Calculations on interstitial neon in Gd3Y5O12 (P1) with r²SCAN yield a binding energy of one added Ne atom of -1.28 eV, a volume that one added Ne atom takes up of 5.5 Å³ and a change of the cell's net moment with one Ne atom added of 0.00 μB.

With r2SCAN+rVV10, we obtain for interstitial Ne in Sc5SbTe5 (C2/m) a binding energy of one added Ne atom of -0.56 eV, a volume that one added Ne atom takes up of 10.6 Å³ and a change of the cell's net moment with one Ne atom added of 0.00 μB.

With r²SCAN, we obtain for interstitial neon in HfZr5C4 (C2/m) a binding energy of one added Ne atom of -3.73 eV, a volume that one added Ne atom takes up of 8.4 Å³ and a change of the cell's net moment with one Ne atom added of 0.00 μB.

With r²SCAN, we obtain for interstitial neon in Pd5B (P21/c) a binding energy of one added Ne atom of -4.79 eV, a volume that one added Ne atom takes up of 19.7 Å³ and a change of the cell's net moment with one Ne atom added of 0.00 μB.

Calculations on interstitial neon in GdZrCu4Si4 (P4/mmm) with r²SCAN yield a binding energy of one added Ne atom of -5.32 eV, a volume that one added Ne atom takes up of 20.6 Å³ and a change of the cell's net moment with one Ne atom added of 0.01 μB.

With r²SCAN, we obtain for interstitial Ne in Ni8Pd3As4 (Fm-3m) (remark: with the framework broken) a binding energy of one added Ne atom of -4.42 eV.

Calculations on interstitial Ne in Ni3B (Pnma) with r²SCAN yield a binding energy of one added Ne atom of -6.91 eV, a volume that one added Ne atom takes up of 15.9 Å³ and a change of the cell's net moment with one Ne atom added of 0.00 μB.

Calculations on interstitial neon in W5N6 (P63/mcm) with r²SCAN yield a binding energy of one added Ne atom of -2.81 eV, a volume that one added Ne atom takes up of 5.1 Å³ and a change of the cell's net moment with one Ne atom added of 0.00 μB.

With r²SCAN, we obtain for interstitial neon in Cr5N6 (P63/mcm) a binding energy of one added Ne atom of -3.19 eV, a volume that one added Ne atom takes up of 7.5 Å³ and a change of the cell's net moment with one Ne atom added of 0.00 μB.

Calculations on interstitial neon in monoclinic cobalt monogermanide with r²SCAN (remark: with one Co atom pushed out of its site, with the framework broken) yield a binding energy of one added Ne atom of -3.78 eV.

With r²SCAN, we obtain for interstitial neon in ZrTiN2 (R-3m) a binding energy of one added Ne atom of -7.65 eV, a volume that one added Ne atom takes up of 17.1 Å³ and a change of the cell's net moment with one Ne atom added of 0.00 μB.

Calculations on interstitial neon in Fe5GeB2 (I4/mcm) with r²SCAN yield a binding energy of one added Ne atom of -5.18 eV, a volume that one added Ne atom takes up of 14.4 Å³ and a change of the cell's net moment with one Ne atom added of -0.09 μB.